Computed values

Zr3TiS8 (space group R-3m, rhombohedral) by rVV10 -> mean atomic volume 22.8 A^3/atom
Ti2CoAl3 (space group P4/mmm, tetragonal) by r2SCAN meta-GGA -> mean atomic volume 14.4 A^3/atom
Hg5Se3Te2 (space group R3m, rhombohedral) by mBEEF -> mean atomic volume 31.7 A^3/atom
SnCl3 (space group R-3) by PET-OMAD-S+D3(BJ) (machine-learned potential) -> mean atomic volume 31.7 A^3/atom